r2SCAN gives Mn₂NiPtSb₂ (No. 160) a states at the Fermi level of 0.31 per eV per atom.
r2SCAN gives Sc4Ru3Al (R-3m) a wavelength (dip in reflectance) of 440 nm and a reflectance (dip in reflectance) of 41 %.